Calculated properties

We ran r2SCAN meta-GGA on non-polar orthorhombic (Pbcn) HfO2 with Sr on 6.25% of the cation sites and Nb on 12.5% of the cation sites (stress-free, one quasi-random Hf26Nb4Sr2O64 cell) (remark: not checked against measurements) and found that its calculated E_g (counting any defect levels) is 3.5 eV.
When a Si vacancy near the interface of SiO2 on Si0.75Ge0.25(001) strained to Si (2.2 Å into the Si0.75Ge0.25 from interface 1, at a site bonded to 1 Ge + 3 Si, Fermi level at the VBM of Si0.75Ge0.25, against Si) is calculated with r2SCAN meta-GGA (remark: one site in one model; not checked against measurements), the formation energy (q = -2) is 3.10 eV.